DFT results

DFT (r2SCAN) run on Mg2RuZn3 [No. 166] finished: bulk elastic modulus = 102 GPa
DFT (r2SCAN) run on NaCa2Zn2Ga9 [Immm] finished: rigidity modulus = 28 GPa, Young's modulus (Y) = 73 GPa
r²SCAN+rVV10 run on Ba3H2Si2O6 [No. 166] finished: density = 4.80 g/cm^3, E_hull (compound itself excluded from the hull) = 8 meV/atom, cohesive energy (E_coh) = 5.63 eV/atom
DFT (r2SCAN) run on Zr19TiSb12N3Te [P312] finished: calculated bandgap = 0.0 eV
HSEsol run on Mg23SnTe18S6 [No. 38] finished: net spin moment = 0.0 μB/atom
r²SCAN+rVV10 run on YSF [No. 198] finished: density = 4.16 g/cm^3, E_hull (compound itself excluded from the hull) = 51 meV/atom, cohesive energy (E_coh) = 6.12 eV/atom; vs lab value: YSF (hexagonal β, P63/mmc): density = 3.97 g/cm³ (X-ray density)
DFT (r2SCAN) run on ScReC2 [P63/mmc], (10-12) surface finished: surface energy = 2.4 J m⁻²
r²SCAN+rVV10 run on PtZnGe (111) [No. 216] finished: surface energy = 1.1 J m⁻²
DFT (r2SCAN) run on YbY2HfSe6 [No. 146] finished: density = 6.05 g/cm^3, E_hull (compound itself excluded from the hull) = 63 meV/atom, cohesive energy (E_coh) = 5.14 eV/atom
DFT (r2SCAN) run on KTi3Mo10S26 [No. 6] finished: calculated min. direct gap = 0.11 eV
DFT (r2SCAN) run on Cu3MgCdIn3Si4S16 [No. 81] finished: E_form = -0.8 eV/atom
DFT (r2SCAN) run on CeZr2N4 [No. 12] finished: rigidity modulus = 100 GPa, Young's modulus (Y) = 256 GPa
DFT (r2SCAN) run on NbW2B (120) [No. 86] finished: workfunction = 3.9 eV
DFT (r2SCAN) run on LuPt7 [No. 225] finished: rigidity modulus = 66 GPa, Young's modulus (Y) = 180 GPa
DFT (r2SCAN) run on CsScAl4CTe2Se4 [No. 119] finished: rigidity modulus = 34 GPa, Young's modulus (Y) = 87 GPa
DFT (r2SCAN) run on Hg5Se4S (11-20) [No. 160] (remark: on (11−20), next to Hg and S) finished: dissociative adsorption barrier of gas-phase H2 (r2SCAN) = 0.92 eV, DFT-r2SCAN energy of side-by-side H2 dissociation products = 0.11 eV, energy of the H2 dissociation transition state with the r2SCAN functional = 0.92 eV
DFT (r2SCAN) run on Ba2ZnHfGeO3 [No. 129] finished: net spin moment = 0.0 μB/atom
hybrid DFT (HSE06) run on Sm2TiO5 [No. 62] finished: ε_s = 15
r²SCAN+rVV10 run on Mg5N2Te2 [No. 55] finished: density = 4.17 g/cm^3, E_hull (compound itself excluded from the hull) = 87 meV/atom, cohesive energy (E_coh) = 3.54 eV/atom
G0W0@r²SCAN, before the exciton run on T2-MgAl2C2 [No. 164] finished: calculated G₀W₀ quasiparticle gap (excitonic effects neglected) = 2.75 eV
a switching path (energies and Berry phases in r²SCAN) run on Sr3WO6 [No. 9] finished: intrinsic coercive field = 111.3 MV/cm
DFT (r2SCAN) run on La12Pd24Zn8Ga [No. 221] finished: density = 8.74 g/cm^3, E_hull (compound itself excluded from the hull) = 32 meV/atom, cohesive energy (E_coh) = 4.35 eV/atom, D(E_F) = 0.33 per eV per atom
DFT (r2SCAN) run on Ti2GeO6 [No. 9] finished: net spin moment = 0.0 μB/atom
DFT (r2SCAN) run on WGa4 [No. 229] finished: bulk elastic modulus = 105 GPa
DFT (r2SCAN) run on Sc4N3Br [No. 156] finished: density = 4.59 g/cm^3, cohesive energy (E_coh) = 5.85 eV/atom, D(E_F) = 0.28 per eV per atom
DFT (r2SCAN) run on InSn4Te [R-3m] finished: atomic volume = 36 Å3/atom
DFT (r2SCAN) run on FeC3 [Immm] finished: density = 4.10 g/cm^3, E_hull (compound itself excluded from the hull) = 194 meV/atom, cohesive energy (E_coh) = 6.68 eV/atom, D(E_F) = 0.26 per eV per atom
r²SCAN+rVV10 run on BaBe2As2 [No. 164] finished: density = 4.95 g/cm^3, E_hull (compound itself excluded from the hull) = 117 meV/atom, cohesive energy (E_coh) = 3.90 eV/atom
r²SCAN+rVV10 run on HoPSe4 [No. 2] finished: rigidity modulus = 12 GPa, Young's modulus (Y) = 30 GPa
r²SCAN+rVV10 run on LiSnAsTe [No. 24] finished: E_form = -0.4 eV/atom
the study of adsorption in HSE06 (starting from r²SCAN's structures) run on hexagonal MoP (10-11) finished: adsorption energy E_ads of H at the HSE06 level = -0.87 eV, adsorption energy E_ads of N at the HSE06 level = -0.49 eV, HSE06 adsorption energy difference ΔE_H* − ΔE_N* = -0.38 eV
DFT (r2SCAN) run on CoNiAl2 (210) [No. 225] finished: workfunction = 4.4 eV